DFT results

zinc-blende gallium(III) phosphide, vacancy-assisted diffusion of substitutional Ge on Ga sites, 2- charge state | hybrid DFT (HSE06) | E$_m$ (3D) 2.44 eV | highest transition state energy for dopant hopping 2.44 eV
C$_{28}$H$_{20}$Br$_2$HgN$_8$O$_2$ (space group P$\bar{1}$), Br vacancy defect (Vac$_\text{Br}$) | DD-RSH-CAM | (+1/−1) CTL above the VBM 1.76 eV | (+1/−1) CTL below the CBM 1.85 eV
alpha-quartz silicon dioxide, S on the O site (S$_\text{O}$) | DFT (r2SCAN) (remark: at or just beyond a band edge in HSE06) | (0/−1) CTL above the VBM 7.15 eV
Ba8Pt5 (space group Amm2), (031) surface, ending in Ba over Pt and Ba and, on the other side, ending in Ba over Ba and Pt | DFT (r2SCAN) | γ$_{avg}$ 0.44 J m-2 | mean tensile surface stress averaged over in-plane directions 0.2 N/m